formula & symmetry & system & theory & computed G0W0 band gap to which the spectrum is shifted [eV] \\
\hline
SrAgTeF & P4/nmm & gap: G0W0, wavelength: 450, thickness: 500 & G₀W₀@r2SCAN & 2.58 \\
AlGe$_2$O$_6$H & Pnma, No. 62 & gap: G0W0, wavelength: 589, thickness: 500 & G₀W₀@r2SCAN & 5.42 \\
triclinic CaGe$_2$O$_5$ & - & gap: G0W0, wavelength: 589, thickness: 500 & G₀W₀@r2SCAN & 5.47 \\